First-principles data

| formula | symmetry | system | method | remark | result |
|---|---|---|---|---|---|
| Au6Ag2In | C2/m | - | GGA-PBEsol | - | formation energy from the elements -0.09 eV atom⁻¹ |
| monoclinic Co₂Ge₃O₈ | C2/m, monoclinic | (100) surface, 14.3 Å film | r2SCAN+rVV10 | - | ionization potential (IP) 4.96 eV |
| Sr2Pd6Cu3Ag | P-6m2 | - | GGA-PBEsol | - | average DOS within approximately ±0.4 eV of the Fermi level 0.489 states/eV per atom; excess enthalpy over a mechanical mixture of P6/mmm SrPd₃Cu₂ and P6/mmm SrPd₃Ag₂ 11.03 meV per atom |
| tetragonal Ca₂MgPt₇P₃ | I-4m2, tetragonal | neutral magnesium self-interstitial, 26-atom cell, from the pure elements | DFT-LDA | doubtful: it includes the strain energy of another functional's geometry | formation enthalpy -0.76 eV |
| InI₂ | - | (001)-oriented film, about 11 Å thick, with Br for the outermost I | HSE12 | - | calculated minimum vertical band gap 2.968 eV |
| triclinic Zr₃Nb₅C₄N₄ | P1, triclinic | neutral zirconium vacancy (next to 4 C and 2 N), 32-atom cell | rev-vdW-DF2 | - | average DOS within approximately ±0.4 eV of the Fermi level 0.354 states/eV per atom |
| orthorhombic Pd₄Ag | Immm, orthorhombic | (110) surface, 9.0 Å film | HSE | - | work function Φ 5.14 eV |
| V5Se4 | I4/m | (101) surface, 6.2 Å film | GGA-PBEsol | - | calculated band gap 0.00 eV |
| orthorhombic BaSrGe₃ | Cmcm, orthorhombic | - | GGA-PBEsol | - | minimum optical phonon frequency ω_min at the Γ point (imaginary modes negative) -33.92 cm^-1 |
| tetragonal Nb₅Mo₃ | P4/mmm, tetragonal | - | GGA-PBEsol | - | mean atomic volume 16.6 Å3/atom |
| tetragonal CsHBr₂ | I4/mcm, tetragonal | - | HSE | - | calculated band gap 5.66 eV |
| orthorhombic Ti₆Ru₅Ir | Immm, orthorhombic | (001) surface, 6.5 Å film | HISS | doubtful: it includes the strain energy of another functional's geometry | specific surface energy 3.23 J/m² |